With mBJ, we obtain for TiYSc₂O₆ (titanium yttrium scandium oxide) (space group R32) a highest spin moment of any atom of 0.868 μB. Calculations on a sheet of CoNiBr4 (+2.25% biaxial strain in its plane) with r²SCAN yield a highest spin moment of any atom of 2.597 μB. With GGA-PBE, we obtain for the Nb-V-Co compound NbVCo (space group Amm2) a highest spin moment of any atom of 0.000 μB. With PBE+D3(BJ), we obtain for MnC₂O₆ (space group P2₁/c) (-1.2% (001) biaxial strain) a highest spin moment of any atom of 2.893 μB, an energy relative to the unstrained structure of 0.474 meV per atom and a direction-averaged in-plane stress σip (positive for tension) of -0.198 GPa. With GGA-PBEsol, we obtain for ScBi2FeO6 (space group R3) a highest spin moment of any atom of 3.938 μB. With PBE+U, we obtain for RbFe₁₁O₁₇ (rubidium iron oxide) (space group R3m) a highest spin moment of any atom of 4.290 μB. Calculations on bismuth ferrite (space group R3c) with HSE (remark: not the ground state) yield a highest spin moment of any atom of 4.010 μB. As measured, BiFeO3 (R3c) has an ordered moment of 3.8 μB (for Fe, approximate). Calculations on MnZnO₂ (manganese zinc oxide) (space group Pm) (at the lattice parameters of CoZnO₂) with GGA-PBE yield a highest spin moment of any atom of 4.551 μB.